crystal & system & theory & remark & E(TS) − E(adsorbed reactants) [eV] & relative energy of the TS (separated reactants = 0) [eV] & ΔE‡_rev (adsorbed products → TS) [eV] & overall activation energy (maximum energy increase from any state to any later state, including desorption) [eV] \\
\hline
H-terminated Si(111) & reaction SnCl4(g) + H* → SnCl3* + HCl(g) (exchange with a surface group; the two bonds swap partners) at a surface Si atom, A_cell = 1.15 nm² & r²SCAN+rVV10 & not checked against measurements; other bonds change too & 1.75 & 1.42 & 1.89 & 1.75 \\